At the DFT (PBEsol) level, the (112̄0) surface plane of GaCr₂N in R3m, rhombohedral (5.7 Å thick film) shows an average distance from each atom to its closest neighbor of 2.033 Å, a z_max − z_min of the slab's atomic positions of 4.393 Å and a shortest interatomic contact of 1.835 Å.
At the DFT (r2SCAN) level, the (100) surface of LaIrSbO in P4/nmm (10.5 Å film) shows an average distance from each atom to its closest neighbor of 2.448 Å, a z_max − z_min of the slab's atomic positions of 9.103 Å and a shortest interatomic contact of 2.337 Å.
According to DFT (r2SCAN), the (100) surface plane of ZnTi₈Sb₂ in C2/m, monoclinic (13.5 Å thick film) has an average distance from each atom to its closest neighbor of 2.761 Å, a z_max − z_min of the slab's atomic positions of 12.96 Å and a shortest interatomic contact of 2.717 Å.
At the DFT (r2SCAN) level, the (010) surface plane of Ni₂B in Pnma, orthorhombic (9.6 Å thick film) shows an average distance from each atom to its closest neighbor of 2.015 Å, a z_max − z_min of the slab's atomic positions of 8.205 Å and a shortest interatomic contact of 1.942 Å.
At the DFT (r2SCAN) level, the (110) surface plane of Ta₂NbV₂C₅ in I4/mmm, tetragonal (6.5 Å thick film) shows an average distance from each atom to its closest neighbor of 2.071 Å, a z_max − z_min of the slab's atomic positions of 4.673 Å and a shortest interatomic contact of 1.931 Å.
At the DFT (PBEsol) level, the (110) surface plane of B2 YAl (10.1 Å thick film) shows an average distance from each atom to its closest neighbor of 3.065 Å, a z_max − z_min of the slab's atomic positions of 7.960 Å and a shortest interatomic contact of 3.047 Å.
According to DFT (r2SCAN), the (10-10) surface of Nb5Mo4 in P-3m1 (7.8 Å film) has an average distance from each atom to its closest neighbor of 2.644 Å, a z_max − z_min of the slab's atomic positions of 6.388 Å and a shortest interatomic contact of 2.563 Å.
According to DFT (r2SCAN), the (112̄0) surface plane of Ga₄NP₂Sb in P3m1, trigonal (5.7 Å thick film) has an average distance from each atom to its closest neighbor of 2.205 Å, a z_max − z_min of the slab's atomic positions of 4.955 Å and a shortest interatomic contact of 1.852 Å.
At the DFT (PBEsol) level, a (110)-oriented slab of Ni₃Sr₂ (~9 Å thick, outermost Sr replaced by Ba) shows an average distance from each atom to its closest neighbor of 2.536 Å, a thickness d from the bottommost to the topmost atom of 8.782 Å and a dNN between a substituted site and the rest of the film of 2.721 Å.
According to DFT (r2SCAN), the (100) surface plane of AlGaNAs in Pmn2₁, orthorhombic (5.2 Å thick film) has an average distance from each atom to its closest neighbor of 2.015 Å, a z_max − z_min of the slab's atomic positions of 4.552 Å and a shortest interatomic contact of 1.820 Å.
According to r2SCAN+D3(BJ), a two-dimensional (2D) nanosheet of FeC₆Sn₂N₆ in P3̄, trigonal (thickness of 2 layers) has an average distance from each atom to its closest neighbor of 1.349 Å, a thickness d from the bottommost to the topmost atom of 11.34 Å and an average interlayer distance d of 5.355 Å.
According to DFT (r2SCAN), the (010) surface plane of Al₅Zn₂Sr in Immm, orthorhombic (11.0 Å thick film) has an average distance from each atom to its closest neighbor of 2.644 Å, a z_max − z_min of the slab's atomic positions of 9.993 Å and a shortest interatomic contact of 2.483 Å.
At the DFT (r2SCAN) level, the (101̄0) surface plane of AlCuZr in P6̄2m, hexagonal (11.3 Å thick film) shows an average distance from each atom to its closest neighbor of 2.562 Å, a z_max − z_min of the slab's atomic positions of 10.00 Å and a shortest interatomic contact of 2.495 Å.
At the DFT (r2SCAN) level, the (100) surface plane of Ni₇Ge₂Si in I4/mmm, tetragonal (5.4 Å thick film) shows an average distance from each atom to its closest neighbor of 2.309 Å, a z_max − z_min of the slab's atomic positions of 4.095 Å and a shortest interatomic contact of 2.255 Å.
According to DFT (r2SCAN), the (010) surface plane of orthorhombic NiGe (5.1 Å thick film) has an average distance from each atom to its closest neighbor of 2.299 Å, a z_max − z_min of the slab's atomic positions of 3.286 Å and a shortest interatomic contact of 2.293 Å.
At the DFT (PBEsol) level, the (101̄0) surface plane of D019 Fe₃Ge (4.4 Å thick film) shows an average distance from each atom to its closest neighbor of 2.364 Å, a z_max − z_min of the slab's atomic positions of 2.902 Å and a shortest interatomic contact of 2.323 Å.
According to DFT (PBEsol), the (001) surface plane of BiAuCaSe₃ in P2₁/m, monoclinic (9.5 Å thick film) has an average distance from each atom to its closest neighbor of 2.757 Å, a z_max − z_min of the slab's atomic positions of 6.884 Å and a shortest interatomic contact of 2.575 Å.
At the DFT (r2SCAN) level, the (112̄0) surface plane of Hf₂CSb in R3̄m, rhombohedral (8.5 Å thick film) shows an average distance from each atom to its closest neighbor of 2.414 Å, a z_max − z_min of the slab's atomic positions of 7.621 Å and a shortest interatomic contact of 2.158 Å.
At the DFT (r2SCAN) level, the (001) surface of SrZnGa2 in Cmcm (10.1 Å film) shows an average distance from each atom to its closest neighbor of 2.751 Å, a z_max − z_min of the slab's atomic positions of 9.178 Å and a shortest interatomic contact of 2.550 Å.
According to DFT (PBEsol), the (100) surface plane of IrCr in Pmma, orthorhombic (12.5 Å thick film) has an average distance from each atom to its closest neighbor of 2.454 Å, a z_max − z_min of the slab's atomic positions of 10.36 Å and a shortest interatomic contact of 2.389 Å.
According to DFT (r2SCAN), the (100) surface plane of AlAg₂ in C2/m, monoclinic (14.8 Å thick film) has an average distance from each atom to its closest neighbor of 2.727 Å, a z_max − z_min of the slab's atomic positions of 13.79 Å and a shortest interatomic contact of 2.647 Å.
At the DFT (r2SCAN) level, the (001) surface of TaNb2O6 in P42/mnm (8.7 Å film) shows an average distance from each atom to its closest neighbor of 1.980 Å, a z_max − z_min of the slab's atomic positions of 7.279 Å and a shortest interatomic contact of 1.934 Å.
According to DFT (r2SCAN), the (110) surface plane of IrRuO₄ in I4₁md, tetragonal (8.9 Å thick film) has an average distance from each atom to its closest neighbor of 1.924 Å, a z_max − z_min of the slab's atomic positions of 8.620 Å and a shortest interatomic contact of 1.891 Å.
According to DFT (r2SCAN), the (110) surface plane of IrTaSi in Pnma, orthorhombic (9.7 Å thick film) has an average distance from each atom to its closest neighbor of 2.437 Å, a z_max − z_min of the slab's atomic positions of 8.861 Å and a shortest interatomic contact of 2.272 Å.
At the DFT (PBEsol) level, a (010)-oriented slab of ZnBeS₂ (approx. thickness: 7 Å, orientation: {110} (parent cubic basis), substitution: Se for outermost S) shows an average distance from each atom to its closest neighbor of 2.130 Å, a thickness d from the bottommost to the topmost atom of 6.254 Å and a dNN between a substituted site and the rest of the film of 2.130 Å.
According to DFT (r2SCAN), the (100) surface plane of In₂ZnRh₂ in P4/mbm, tetragonal (13.0 Å thick film) has an average distance from each atom to its closest neighbor of 2.565 Å, a z_max − z_min of the slab's atomic positions of 11.89 Å and a shortest interatomic contact of 2.452 Å.
According to hybrid DFT (HSE06), the (001) surface plane of BiScO₃ in P2₁/c, monoclinic (11.3 Å thick film) has an average distance from each atom to its closest neighbor of 2.069 Å, a z_max − z_min of the slab's atomic positions of 9.917 Å and a shortest interatomic contact of 1.967 Å.
At the DFT (r2SCAN) level, the (110) surface plane of Ga₂CoRu in Fm3̄m, cubic (6.2 Å thick film) shows an average distance from each atom to its closest neighbor of 2.509 Å, a z_max − z_min of the slab's atomic positions of 4.377 Å and a shortest interatomic contact of 2.478 Å.
At the DFT (r2SCAN) level, the (100) surface plane of Ga₂Ca₈Si in C2/m, monoclinic (8.5 Å thick film) shows an average distance from each atom to its closest neighbor of 3.008 Å, a z_max − z_min of the slab's atomic positions of 8.476 Å and a shortest interatomic contact of 2.924 Å.
According to DFT (r2SCAN), the (110) surface plane of Au₃Ca₂Sr in P4/mmm, tetragonal (12.9 Å thick film) has an average distance from each atom to its closest neighbor of 3.050 Å, a z_max − z_min of the slab's atomic positions of 10.84 Å and a shortest interatomic contact of 2.978 Å.
At the DFT (r2SCAN) level, the (101) surface plane of Pd₂Pt₄Mg₂B in I4/mmm, tetragonal (4.6 Å thick film) shows an average distance from each atom to its closest neighbor of 2.240 Å, a z_max − z_min of the slab's atomic positions of 2.598 Å and a shortest interatomic contact of 2.086 Å.
According to DFT (r2SCAN), the (110) surface plane of SnNiCoZr in F4̄3m, cubic (4.4 Å thick film) has an average distance from each atom to its closest neighbor of 2.479 Å, a z_max − z_min of the slab's atomic positions of 2.393 Å and a shortest interatomic contact of 2.382 Å.